Calculated properties

DD-r2SCANH with spin-orbit coupling run on Ag2TeCl6 (P-31m) finished: theoretical band-gap energy = 2.40 eV
HSE06, with the vacuum from r2SCAN+rVV10 run on BN(0001) (P-6m2, hexagonal) finished: HSE06 ionization potential = 6.59 eV, depth of the HSE06 conduction band edge below the vacuum level at the most stable surface = 0.89 eV; vs measured: BN (cubic, F-43m): electron affinity -0.3 eV
r2SCAN+U+rVV10 run on CrOCl2 (Immm, orthorhombic) (remark: the magnetic order is undecided) finished: total magnetic moment per atom = 0.50 μB/atom
r2SCAN+rVV10 run on Ra(OH)2 (C2), (101) surface finished: E_surf = 0.23 J m-2